First-principles data

We ran DFT-LDA on a (100)-oriented surface of MgAg₂Cu (I4̄m2, tetragonal) (film 9.8 angstroms in thickness) and found that its electron work function is 4.29 eV.
We ran DFT (PBEsol) on neutral hafnium on the niobium site in HfTa₂NbN₄ (P3m1, trigonal) (32-atom simulation cell, with respect to the elemental phases) and found that its energy of formation is -1.11 eV.